We ran r²SCAN+rVV10 on orthorhombic TaNbO5 in Pnma and found that its ρ is 4.73 g/cm^3, its energy relative to the most stable decomposition products is 138 meV atom⁻¹ and its E_coh is 7.09 eV per atom.

When LaInS3 in Pnma is calculated with r²SCAN+rVV10, the ρ is 5.30 g/cm^3, the energy relative to the most stable decomposition products is 1 meV atom⁻¹ and the E_coh is 4.89 eV per atom. In experiments on LaInS3 (orthorhombic, Pbam), the density is 4.58 g/cm³ (X-ray density).

When monoclinic SnNb2O6 (tin niobate) in C2/c is calculated with DFT-r2SCAN, the ρ is 5.67 g/cm^3, the energy relative to the most stable decomposition products is -31 meV atom⁻¹ and the E_coh is 6.25 eV per atom.

We ran optB86b-vdW on triclinic (XeF2)(N2O4) in P-1 and found that its ρ is 3.00 g/cm^3 and its energy relative to the most stable decomposition products is 88 meV atom⁻¹.